Simulation summary

## hexagonal La2O3, Si atom occupying a La lattice site adjacent to a native O interstitial, Q = -1, O site with 4 nearest neighbours, C1 (near-Cs) symmetry
r²SCAN results
remark: the structure may be metastable in r2SCAN
⟨d(Si–O)⟩ over 4 O neighbors of the defect Si: 1.662 Å
net integrated spin magnetization: 0 Bohr magnetons